Computed values

Calculations on tetragonal Al1 Ga2 Sb3 in I4̄m2 with GW (G0W0@PBE) yield a calculated band gap of 1.05 eV.